Formula & System & Functional & Remark & Principal ¹¹B hyperfine value (smallest in size) [MHz] & Principal ¹¹B hyperfine value (middle in size) [MHz] & Principal ¹¹B hyperfine value (largest in size) [MHz] & Core-polarization part of the isotropic ¹¹B hyperfine coupling [MHz] \\
\hline
hexagonal boron nitride & N–H defect pair (N$_\text{B}$–H$_\text{i}$), at the measured lattice, charge 0, spin 1/2, about Cs symmetry, nucleus: B with 3 N at 1.45 to 1.48 Å, 2.51 Å from the atom with the most spin, mean of 2 alike & HSE06 & in a test radical the isotropic part was over 25% off the all-electron value & 5.38 & 7.77 & 14.4 & -3.08 \\